[r²SCAN+rVV10] free-standing HfO2 slab (parent phase: antipolar orthorhombic Pbca, orientation: (211), cation layers: 3), Miller indices referred to a 10.0 × 5.2 × 5.0 Å cell, clean surface (remark: not checked against measurements): average bond length of 2-fold coordinated surface O = 1.99 Å, average Bader charge of 2-fold coordinated surface O = -1.25 e, average bond length of 3-fold coordinated surface O = 2.15 Å, average Bader charge of 3-fold coordinated surface O = -1.33 e, average bond length of 4-fold coordinated surface O = 2.17 Å, average Bader charge of 4-fold coordinated surface O = -1.34 e
[r²SCAN+rVV10] freestanding Hf0.5Zr0.5O2 membrane with (101) faces and 5 cation layers, derived from the centrosymmetric Pbcn polymorph, 4.9 x 5.7 x 5.2 Å reference cell for hkl, interleaved Hf and Zr planes, uncovered surfaces (remark: not checked against measurements; it may have no barrier to the lower form; only metastable): average M–O_2c bond length at the higher-vacuum-level surface = 2.02 Å, average partial charge (Bader) of O with cation coordination number 2 at the higher-vacuum-level termination = -1.26 e, average M–O_3c bond length at the higher-vacuum-level surface = 2.14 Å, average partial charge (Bader) of O with cation coordination number 3 at the higher-vacuum-level termination = -1.32 e
[r²SCAN+rVV10] freestanding (100)-oriented brookite (Pbca) TiO2 film 3 cation layers thick, Miller indices referred to a 9.2 × 5.4 × 5.1 Å cell, clean surface (remark: not checked against measurements): average M–O_2c bond length at the higher-vacuum-level surface = 1.82 Å, average partial charge (Bader) of O with cation coordination number 2 at the higher-vacuum-level termination = -1.04 e, average M–O_3c bond length at the higher-vacuum-level surface = 1.96 Å, average partial charge (Bader) of O with cation coordination number 3 at the higher-vacuum-level termination = -1.17 e
[r²SCAN+rVV10] a free-standing (100) film of 6 cation layers cut from antipolar orthorhombic (Pbca) ZrO2, indexed on a 10.1 × 5.3 × 5.1 Å cell, bare (remark: not checked against measurements): average bond length of 2-fold coordinated surface O = 1.99 Å, average Bader charge of 2-fold coordinated surface O = -1.23 e, average bond length of 4-fold coordinated surface O = 2.23 Å, average Bader charge of 4-fold coordinated surface O = -1.37 e
[r²SCAN+rVV10] unsupported ultrathin film of rutile-phase GeO2 (P42/mnm) consisting of 7 cation planes parallel to (101), unpassivated (remark: not checked against measurements): average bond length of 2-fold coordinated surface O = 1.83 Å, average Bader charge of 2-fold coordinated surface O = -1.22 e
[r²SCAN+rVV10] freestanding (100)-oriented film of θ-phase Al2O3 (C2/m, 5 cation layers thick), Miller indices referred to a 11.8 × 2.9 × 5.6 Å cell, clean surface (remark: not checked against measurements): average M–O_2c bond length at the higher-vacuum-level surface = 1.67 Å, average partial charge (Bader) of O with cation coordination number 2 at the higher-vacuum-level termination = -1.62 e, average M–O_3c bond length at the higher-vacuum-level surface = 1.86 Å, average partial charge (Bader) of O with cation coordination number 3 at the higher-vacuum-level termination = -1.67 e, average M–O_4c bond length at the higher-vacuum-level surface = 1.93 Å, average partial charge (Bader) of O with cation coordination number 4 at the higher-vacuum-level termination = -1.69 e
[r²SCAN+rVV10] a free-standing (010) film of 5 cation layers cut from β (C2/m) Ga2O3, indexed on a 12.2 × 3.0 × 5.8 Å cell, bare (remark: not checked against measurements; it may have no barrier to the lower form; only metastable): avg. O bond length (O CN = 2, lower-E_vac side) = 1.80 Å, mean Bader charge on O atoms coordinated by 2 cations on the lower-vacuum-level face = -1.21 e, avg. O bond length (O CN = 3, lower-E_vac side) = 1.93 Å, mean Bader charge on O atoms coordinated by 3 cations on the lower-vacuum-level face = -1.25 e, avg. O bond length (O CN = 4, lower-E_vac side) = 1.99 Å, mean Bader charge on O atoms coordinated by 4 cations on the lower-vacuum-level face = -1.31 e
[r²SCAN+rVV10] unsupported ultrathin film of rutile-phase SnO2 (P42/mnm) consisting of 6 cation planes parallel to (100), in-plane lattice: relaxed, reference area: as cut, surfaces: bare (remark: not checked against measurements): average bond length of 2-fold coordinated surface O = 1.99 Å, average Bader charge of 2-fold coordinated surface O = -1.16 e, average bond length of 3-fold coordinated surface O = 2.09 Å, average Bader charge of 3-fold coordinated surface O = -1.28 e